With PBEsol, we obtain for ErRh2Si3 (P6/mmm) a formation energy of -0.88 eV per atom.

With r2SCAN+rVV10, we obtain for Cs$_{14}$O$_3$Te$_2$ (R$\bar{3}$m, rhombohedral) a formation energy of -0.98 eV per atom.